Computed values

Compound & Case & Functional & Remark & Result \\
\hline
Ge(100)-(2×1) with H-Ge-Ge-H surface dimers & reaction Ge-H* + Ti(NMe2)4 → Ge-Ti(NMe2)3* + HNMe2 (ligand exchange on a hydrogen-ended surface), lateral cell area of 1.28 nm² & ωB97M-V//r2SCAN+rVV10 & not checked against measurements; a lower path may exist & activation barrier relative to the adsorbed state 0.55 eV; transition state energy with respect to the isolated reactants -0.22 eV; reverse barrier from the adsorbed products 0.51 eV; effective energy barrier including the desorption step (largest climb from any state to any later state) 0.55 eV \\
densified SiO$_{2}$ glass & reaction Si-O + NH3 → Si-NH2 + H-O of one molecule with one Si-O bond, bond with the minimum transition-state energy among those sampled & r2SCAN on r2SCAN+rVV10 geometries & barely checked against measurements; the glass is a bond-switching model; probably about 0.2 eV too low, to judge by coupled cluster on molecules & transition-state energy above the molecule's lowest state beside the bond 0.87 eV \\
Si(100)(2×1) with two H atoms per dimer (one on each Si) & etch step (*Si)2(*SiH)SiF + HF(g) + H2O(g) → (*Si)(*SiH)SiF2 + *SiH + H2O(g) (HF breaking the Si-Si back bond, with H2O as the proton's relay; doped with P; P in place of a subsurface Si, two bonds from the site), 1.18 nm² slab model & r2SCAN+rVV10 & this method missed its lab check on barriers; a state is metallic, and so sensitive to the k-mesh; for very heavy doping, and the dopant's effect is uncertain by about 0.1 eV & activation barrier relative to the adsorbed reactants 1.18 eV; barrier height relative to the separated reactants 0.24 eV \\